Simulation summary

Compound & Space group & Method & Remark & Result \\
\hline
Mg2ZnSe2S & Cmc21 & r²SCAN & signs depend on the cell's orientation & r42 (electronic contribution) -0.42 pm/V; r23 (electronic contribution) -0.43 pm/V; r13 (electronic contribution) -0.40 pm/V; r51 (electronic contribution) -0.39 pm/V; r33 (electronic contribution) 0.79 pm/V \\
Mg14ZnFeO16 & P4/mmm & r2SCAN+U & - & Mg phonon band center 346 cm^-1; Zn phonon band center 186 cm^-1; Fe phonon band center 227 cm^-1; O phonon band center 439 cm^-1 \\
BaErCuS3 & Cmcm & r²SCAN & without LO-TO splitting & top zone-centre optical mode 323 cm^-1 \\
AlPTe4 & P-42c & r2SCAN+rVV10 & - & single-axis rms displacement u_rms (Al, 298 K) 0.141 Å; single-axis rms displacement u_rms (P, 298 K) 0.139 Å; single-axis rms displacement u_rms (Te, 298 K) 0.150 Å \\